Computed values

Cu2MgGeSe4 [I-42m] | r2SCAN | energy of the cheapest swap of two unlike atoms: 0.25 eV
MnFeGa2 [P4/mmm] | r2SCAN | energy of the cheapest swap of two unlike atoms: 0.19 eV